BaAuGeTe$_3$ (P2$_1$/m)
functional: r2SCAN+rVV10
heat of formation: -0.6 eV per atom

CaIrIn$_2$ (Pnma)
functional: r²SCAN
heat of formation: -0.6 eV per atom

BaNiRuP$_2$ (I$\bar{4}$m2)
functional: r²SCAN
heat of formation: -0.9 eV per atom

Ni$_2$Pd$_9$Cu (P4/mmm)
functional: r²SCAN
heat of formation: 0.0 eV per atom